Simulation summary

Task: estimate the PBEsol result for Zn-doped polar orthorhombic Hf<sub>0.5</sub>Zr<sub>0.5</sub>O<sub>2</sub> (Pca2₁) with Zn on 3.12% of cation sites and charge-compensating vacancies on 1.56% of O sites (ε = -2% (biaxial), (001) film, Zr<sub>16</sub>Hf<sub>15</sub>ZnO<sub>63</sub> SQS supercell, uniform P reversal along the tetragonal-mediated path) (remark: the same calculation in r2SCAN+rVV10 missed its lab check; real films switch at far lower fields).
Answer: forward-switching intrinsic E<sub>c</sub>, from the steepest gradient of the energy–polarization path 11.3 MV/cm and intrinsic coercive field for backward switching, from the steepest slope of the energy path 9.7 MV/cm

Q: What does ωB97X-D3(BJ) give for the gas-phase ligand exchange Ru(CH3)Cp(CO)2 + SiH3N(CH3)2 → Ru(N(CH3)2)Cp(CO)2 + SiH3CH3?
A: The entropy of activation at 298 K and 1 bar (singlet pathway, from separated reactants) is -212.8 J/(mol K) and the vibrational zero-point component of Δ‡H on the singlet PES referenced to the separated reactants is 4.9 kJ mol⁻¹.